Computed values

| Crystal | System | Theory | Remark | Result |
|---|---|---|---|---|
| surface reaction NH3* + F* → NH2* + HF* on the Al-terminated Ni2Al3(10-11) surface | - | harmonic transition-state theory on r²SCAN+rVV10//rev-vdW-DF2 | the same calculation in rev-vdW-DF2 missed its lab check on barriers; a lower minimum lies just before the saddle | log10 of the forward rate constant in s⁻¹ (200 °C, per site at unit coverages) -3.9; log10 of the forward rate constant in s⁻¹ (300 °C, per site at unit coverages) -1.1; log10 of the forward rate constant in s⁻¹ (400 °C, per site at unit coverages) 0.9 |
| Ge on Si's site near the interface of SiO2 on Si0.5Ge0.5(001) strained to Si | layer: amorphous SiO2, distance from interface 1: 3.0 Å, bonded atoms: 4 O | DFT-HSE06 | one site in one model | net spin moment (charge state 0) 0.00 μB; length of the Ge atom's shortest bond, to O (charge state 0) 1.718 Å; intrinsic atomic orbital (IAO) charge of the Ge atom (charge state 0) 1.71 e |
| amorphous In-Ga-Zn-O (In:Ga:Zn = 1:3:6) | Ga atom (bonded to 4 O; 3.95 Å from the defect) at interstitial H (charge -1; as a hydroxyl; nearest metals Zn at 2.4 Å, In at 2.6 Å, Ga at 2.6 Å, Ga at 2.6 Å and Zn at 2.7 Å) | DFT-r2SCAN | not checked against measurements; a learned potential made the glass; metals trap two of the electrons, and in HSE06 such forms are almost never as stable as charge +1; without the cell's charged background, about 0.2 eV higher per unit of positive charge; with the core hole its sign may differ | initial-state Ga 1s binding-energy shift (relative to its element's mean in the defect-free film) 0.06 eV; initial-state Ga 1s binding-energy shift (relative to the same atom without the defect) -0.22 eV |
| Al(CH3CH(CH2)CH3)2(Cp)* → Al(CH3CH(CH2)CH3)(Cp)* + CH3CH(CH2)CH3* on the Al/Ru-terminated RuAl(110) surface | - | r²SCAN+rVV10//rev-vdW-DF2 | the same calculation in rev-vdW-DF2 missed its lab check; an adsorbate's ring lies on the surface, and has nearly left its metal; the barrier may be too low, as DFT didn't follow the whole path; the slab's lower magnetic state isn't used | activation barrier from the adsorbed reactant 0.70 eV |